DFT results

| Formula | System | Functional | Remark | Result |
|---|---|---|---|---|
| Na-In co-doped wurtzite ZnO with 8.33% Na and 8.33% In on the cation sites | fully relaxed, single Zn40Na4In4O48 SQS, single domain | r²SCAN+rVV10 | not checked against measurements | piezoelectric tensor component e33 1.44 C/m2; piezoelectric tensor component e31 -0.66 C/m2; piezoelectric tensor component e15 -0.52 C/m2; thin-film piezoelectric stress constant e31,f (clamped) -1.53 C/m2 |
| wurtzite polymorph of Al0.75Sc0.25N with As substituting for 2.08 of every 100 anions | fully relaxed, single Al36Sc12N47As SQS, single domain | HSE06 hybrid DFT | not checked against measurements | piezoelectric tensor component e33 2.17 C/m2; piezoelectric tensor component e31 -0.66 C/m2; piezoelectric tensor component e15 -0.25 C/m2; thin-film piezoelectric stress constant e31,f (clamped) -1.74 C/m2 |
| scandium-doped wurtzite GaN (8.33% of cation sites) | (0001) thin film under -3% biaxial strain, one quasirandom Ga44Sc4N48 supercell, monodomain state | DFT (PBEsol) | not checked against measurements | piezoelectric tensor component e33 0.47 C/m2; piezoelectric tensor component e31 -0.68 C/m2; piezoelectric tensor component e15 -0.46 C/m2; thin-film piezoelectric stress constant e31,f (clamped) -0.82 C/m2 |
| Mg-Ti co-doped wurtzite Al0.67Sc0.33N with 8.33% Mg and 8.33% Ti on the cation sites | fully relaxed, single Al24Sc16Ti4Mg4N48 SQS, single domain | r²SCAN+rVV10 | not checked against measurements; functionals disagree widely | piezoelectric tensor component e33 3.30 C/m2 |